Computed values

## Na₂AuCoO₄ (sodium gold cobalt oxide) [Amm2, No. 38], neutral vacancy on the cobalt sublattice, 32-atom cell
r2SCAN results
remark: not the ground state
net spin magnetic moment per cell: 9 μB
maximum local spin moment: 1.930 μB

## In₃Te (indium telluride) [Pnma, No. 62], (110) surface, 8.8 Å film
PBEsol results
work function φ: 3.88 eV